Calculations on Cr substituting for Ge in ilmenite-type ZnGeO3 in R-3 (1 in 8) with GGA-PBEsol yield a M_tot per cell of 2 Bohr magnetons and a largest local spin magnetic moment μ_spin of 1.965 Bohr magnetons.
With r²SCAN, we obtain for Bi_Sn in SnGa2MgN4 in I-42m (1 of 4 replaced) a M_tot per cell of 0.925 Bohr magnetons and a largest local spin magnetic moment μ_spin of 0.160 Bohr magnetons.
Calculations on neutral Vac_Rb (next to 4 Au and 2 I) in AuRb3I2 in I4/mmm (simulation box of 30 atoms) with r2SCAN+D4 yield a M_tot per cell of 1 Bohr magnetons and a largest local spin magnetic moment μ_spin of 0.098 Bohr magnetons.
Calculations on neutral Vac_Ge in SrGeN2 in I-42d (simulation box of 32 atoms) with r²SCAN yield a M_tot per cell of 4 Bohr magnetons and a largest local spin magnetic moment μ_spin of 0.573 Bohr magnetons.
Calculations on neutral Vac_K (3-fold site) in cubic BiKO3 in Pn-3 (simulation box of 60 atoms) with GGA-PBEsol (remark: doubtful: the moment doesn't fit the electron count, so bands are partly filled on this k-mesh) yield a M_tot per cell of 0.766 Bohr magnetons and a largest local spin magnetic moment μ_spin of 0.035 Bohr magnetons.
Calculations on a neutral uranium-on-zinc antisite defect in cubic double perovskite Ba2UZnO6 (calculated in a cell of 40 atoms) with r²SCAN (remark: doubtful: the cell isn't fully relaxed) yield a M_tot per cell of 4 Bohr magnetons and a largest local spin magnetic moment μ_spin of 0.858 Bohr magnetons.
With GGA-PBEsol, we obtain for Sb_S (site 2 of 10) in InZn3AgS5 in P1 (1 of 20 replaced) a M_tot per cell of 1 Bohr magnetons and a largest local spin magnetic moment μ_spin of 0.226 Bohr magnetons.
With GGA-PBEsol, we obtain for Zr substituting for In (site 2 of 2) in monoclinic InVO4 in C2/m (1 in 4) a M_tot per cell of 1 Bohr magnetons and a largest local spin magnetic moment μ_spin of 0.228 Bohr magnetons.
With r²SCAN, we obtain for neutral Ta_i in TaCu3S3Te in R3m (simulation box of 32 atoms) a M_tot per cell of 1 Bohr magnetons and a largest local spin magnetic moment μ_spin of 0.361 Bohr magnetons.
Calculations on Rh_Si in thortveitite-type In2Si2O7 (1 of 6 replaced) with mTASK yield a M_tot per cell of 1 Bohr magnetons and a largest local spin magnetic moment μ_spin of 0.601 Bohr magnetons.
Calculations on Ba_Fr in AlLiFr2F6 in P-3m1 (1 of 6 replaced) with LDA (remark: doubtful) yield a M_tot per cell of 0.406 Bohr magnetons and a largest local spin magnetic moment μ_spin of 0.019 Bohr magnetons.
Calculations on Te_Br in IrLiCs2Br6 in P-3m1 (1 of 18 replaced) with LDA yield a M_tot per cell of 1 Bohr magnetons and a largest local spin magnetic moment μ_spin of 0.260 Bohr magnetons.
Calculations on C substituting for O (4-fold site) in post-perovskite MgGeO3 in Cmcm (1 in 30) with mTASK yield a M_tot per cell of 2 Bohr magnetons and a largest local spin magnetic moment μ_spin of 0.891 Bohr magnetons.
Calculations on neutral Vac_Zn (site 2 of 2) in Zn2Mg2STe3 in Pm (simulation box of 32 atoms) with r²SCAN (remark: doubtful: the moment doesn't fit the electron count, so bands are partly filled on this k-mesh) yield a M_tot per cell of 1.25 Bohr magnetons and a largest local spin magnetic moment μ_spin of 0.206 Bohr magnetons.
Calculations on neutral Vac_Sr in FeRuSr2O6 in C2/m (simulation box of 40 atoms) with r²SCAN yield a M_tot per cell of 29.95 Bohr magnetons and a largest local spin magnetic moment μ_spin of 3.907 Bohr magnetons.
With r²SCAN, we obtain for neutral Vac_Mn in Al2Mn2LaC in P4/mmm (simulation box of 24 atoms) (remark: doubtful: the cell may not be fully relaxed) a M_tot per cell of 10.03 Bohr magnetons and a largest local spin magnetic moment μ_spin of 2.362 Bohr magnetons.